First-principles data

PBEsol run on Hf3Zr2S10, sheet finished: calculated direct band gap = 1.047 eV
HSE06@PBE run on HgCdBr2I2 (Pmm2) finished: calculated direct band gap = 2.361 eV